Simulation summary

1. gaseous InMe(iPr)⁺, cation of: isopropyl(methyl)indium: ωB97M-V//ωB97X-D3(BJ) spin degeneracy of the electronic ground state 1
2. gaseous Rh(iPr-amd)(C2H4)2, iPr-amd: N,N'-diisopropylacetamidinato: ωB97M-V//PBE0-D3(BJ) ground-spin-state multiplicity 1
3. gaseous IrMeF3⁻, anion of: trifluoro(methyl)iridium: ωB97M-V//ωB97X-D3(BJ) spin degeneracy of the electronic ground state 3
4. gaseous SiCpMe2⁺, cation of: (cyclopentadienyl)dimethylsilicon: ωB97M-V//ωB97X-D3(BJ) spin degeneracy of the electronic ground state 1
5. gaseous Rh(acac), acac: acetylacetonate: ωB97M-V//ωB97X-D3(BJ) (remark: a ground state's spin is unsure) ground-state spin degeneracy 2S+1 3
6. gaseous IrCp(thf), name: (cyclopentadienyl)(tetrahydrofuran)iridium: ωB97M-V//ωB97X-D3(BJ) (remark: a ground state's spin is unsure) spin degeneracy of the electronic ground state 3
7. gaseous MoCl3(NMe2), name: trichloro(dimethylamido)molybdenum: ωB97M-V//ωB97X-D3(BJ) spin degeneracy of the electronic ground state 3
8. gaseous LaBr2: ωB97M-V//PBE0-D3(BJ) ground-spin-state multiplicity 2